DFT results

* HfSeS (P2/m): LDA (remark: doubtful: it includes the strain energy of another functional's geometry) enthalpy of mixing ΔH_mix from the P-3m1 end members HfS2 and HfSe2 2.767 meV per atom